Computed values

HfO2(-111) (monoclinic, hydroxylated, terminal OH 2.3/nm², bridging OH 2.3/nm²), band of the S-C stretch of CH2 bonded to C and S (one mode per cell) at the reacting site after the step OH* + EtSH → SEt* + H2O, 1.3 nm² cell by r²SCAN+rVV10 (remark: such values missed their lab check in r2SCAN+rVV10; the product may have lower forms) → harm. freq. 664 cm^-1, harmonic frequency of the deuterated isotopologue (D replacing H) 616 cm^-1
low quartz (silica), Al replacing Si adjacent to S replacing O, charge +3, C1 symmetry, local vibrational mode: the only one, mainly a stretch of O-S, in a phonon gap by HSE06 at r²SCAN's lattice (remark: its lab check passed, but had no case like this; the structure may be metastable in r2SCAN) → harm. freq. 951 cm^-1
iridium(111) carrying a quarter monolayer of oxygen in fcc hollows, (2×2), band of the C-H stretch of CH bonded to two C, Ir and Pt (mixed with the symmetric C-H stretch of CH3 bonded to Pt; one mode per cell) at the reacting site after the step Pt(MeCp)Me3 → C9H15Pt* + H* (Pt(MeCp)Me3 dissociates at a C-H bond of the ring's methyl), 1.0 nm² cell by r²SCAN+rVV10 (remark: such values missed their lab check in r2SCAN+rVV10; the product may have lower forms) → harm. freq. 3009 cm^-1, 0→1 transition wavenumber (Morse oscillator estimate) 2873 cm^-1, harmonic frequency of the deuterated isotopologue (D replacing H) 2213 cm^-1
clean Ru(0001), band of the skeletal bend at W bonded to five F and three Ru (mixed with the Ru-F stretch of F bonded to Ru and W; the lower in wavenumber of 2 such; one mode per cell) at the reacting site after the step WF6 → WF5* + F*, 1.0 nm² cell by rev-vdW-DF2 (remark: such values missed their lab check in r2SCAN+rVV10; the product may have lower forms) → harm. freq. 311 cm^-1
h-boron nitride in P6_3/mmc, no. 194, C replacing B adjacent to antisite N on the B sublattice, at the measured lattice, charge 0, C1 symmetry, local vibrational mode: the only one, mainly a stretch of N-C by DFT (PBEsol) (remark: may lie within the host's longitudinal optical band) → harm. freq. 1571 cm^-1
otherwise H-passivated (110) surface of Si, band of the symmetric As-H stretch of AsH2 bonded to Ge (mixed with the Si-H stretch of SiH bonded to three Si; one mode per cell) at the reacting site after the step AsH3(g) → AsH2* + H* (at two bonded surface atoms (bare Ge and bare Ge)), 1.3 nm² cell by DFT (PBEsol) (remark: the product may have lower forms) → harm. freq. 2090 cm^-1
AlN(10-10), with one NH2 on each top Al and one H on each top N, band of the bend of NH bonded to Al and Hf (mixed with the antisymmetric Al-N stretch of NH bonded to three Al; the lower in wavenumber of 2 such; one mode per cell) at the reacting site after the step N-H* + Hf(NEtMe)4 → N-Hf(NEtMe)3* + HNEtMe, 0.9 nm² cell by r²SCAN+rVV10 (remark: noisy force constants; the product may have lower forms) → harm. freq. 684 cm^-1
clean Cu(111), band of the rock of CH3 bonded to N (the 2nd highest in wavenumber of 3 such; one mode per cell) at the reacting site after the step SiMe3(NMe2) → SiMe3* + NMe2*, 0.9 nm² cell by rev-vdW-DF2 (remark: such values missed their lab check in r2SCAN+rVV10; the product may have lower forms) → harm. freq. 1092 cm^-1